At the transition-state theory on rev-vdW-DF2//r²SCAN+rVV10 level, the reaction O-H* + O-SiF3* → (O)2SiF2* + HF (later ligand exchange; following O-H* + SiF4 → O-SiF3* + HF; the grafted Si is bonded to one O of the surface) on amorphous SiO2 surface with an OH density of 4.1 nm⁻² (surface supercell of 1.45 nm²) (remark: r2SCAN+rVV10 missed its lab check on barriers; a higher saddle may lie on the way; one patch of a glass that a learned potential made) shows a log₁₀ of the first-order rate constant for barrier crossing at 100 °C, in s⁻¹ of 0.3, a log₁₀ of the first-order rate constant for barrier crossing at 200 °C, in s⁻¹ of 2.5, a log₁₀ of the first-order rate constant for barrier crossing at 300 °C, in s⁻¹ of 3.9 and a log₁₀ of the first-order rate constant for barrier crossing at 400 °C, in s⁻¹ of 4.9.